{"formula": "CaWO4", "sg": "I4_1/amd", "xc": "PBEsol", "calculated energy gap [eV]": 4.32}
{"formula": "TiPdGe", "sg": "F-43m", "case": "at 5 GPa", "xc": "GW (G₀W₀@PBE)", "calculated energy gap [eV]": 0.86}